Calculated properties

Ni$_2$Cu [Immm, orthorhombic] / r2SCAN / unscreened plasma frequency 6.33 eV / RMS Fermi velocity 3.82 ×10⁵ m/s / λ × ρ$_0$ 6.65 ×10⁻¹⁶ Ω m² / minimum plasma frequency 6.16 eV / maximum plasma frequency 6.63 eV / resistivity × MFP along the best axis 5.60 ×10⁻¹⁶ Ω m²
Rb$_3$Ge$_2$Br$_5$Cl$_2$ [I4/mmm, tetragonal] / r²SCAN+rVV10 / density-of-states mass of conduction electrons 0.87 m_e / effective density of states at the conduction band edge at 300 K 2e+19 cm^-3 / energy separation between the two lowest conduction bands 0.00 eV / effective hole mass 0.13 m_e / density-of-states mass m$_d$* for holes 0.40 m_e / 300 K effective density of valence-band states N$_V$ 6.4e+18 cm^-3
Y2TiIr3Si4 [P-4m2] / r2SCAN / n(Si 3p) per atom summed over filled states 2.9 / E$_F$-referenced center of mass of the occupied Si 3p partial DOS -3.84 eV
CaGaTeO5 [C2/c] / r2SCAN / principal EFG component V$_{zz}$ at the Ca site 5.81 ×10²¹ V/m² / asymmetry parameter of the electric field gradient at Ca 0.05 / unsigned quadrupole coupling constant (QCC) of Ca 5.73 MHz / highest-frequency Ca NQR line 1.23 MHz / principal EFG component V$_{zz}$ at the Ga site 3.48 ×10²¹ V/m² / asymmetry parameter of the electric field gradient at Ga 0.34
InVO$_4$ [C2/m, monoclinic] / r2SCAN / density-of-states mass of conduction electrons 8.3 m_e / effective density of states at the conduction band edge at 300 K 6e+20 cm^-3 / energy separation between the two lowest conduction bands 0.08 eV / effective hole mass 2.9 m_e / density-of-states mass m$_d$* for holes 6.0 m_e / 300 K effective density of valence-band states N$_V$ 3.7e+20 cm^-3
La$_3$BiTe$_2$ [P$\bar{3}$m1, trigonal] / r²SCAN+rVV10 / volume-normalised absorption cross-section of a small spherical particle in water over 400–700 nm 13 μm²/μm³ / volume-normalised absorption cross-section of a small spherical particle in water over 700–1350 nm 17 μm²/μm³
CuHg(SeO$_3$)$_2$ [P2$_1$/c, monoclinic] / r2SCAN / first-neighbor distance r(Se–O) 1.70 Å / first-neighbor distance r(Cu–O) 1.92 Å / first-neighbor distance r(Hg–O) 2.22 Å
In$_2$NpBr$_6$ [P2$_1$/c, monoclinic] / r²SCAN+U / principal EFG component V$_{zz}$ at the In site 0.91 ×10²¹ V/m² / asymmetry parameter of the electric field gradient at In 0.80 / unsigned quadrupole coupling constant (QCC) of In 17.1 MHz / highest-frequency In NQR line 2.69 MHz
RbMn$_3$O$_6$ [C2/m, monoclinic] / r²SCAN+U / hole eff. mass (b direction) 14 m_e / m$_h$* along a 26 m_e
Gd2Zr2O7 [C2/m] / r2SCAN / single-crystal elastic constant C46 19.8 GPa
CuZn$_2$(PO$_4$)$_2$ [P$\bar{1}$, triclinic] / HSE06 / calculated minimum direct band gap 4.04 eV
ScTi$_2$InC [P4/mmm, tetragonal] / r2SCAN / average interband dielectric loss factor ε″ over the 800–2500 nm band 14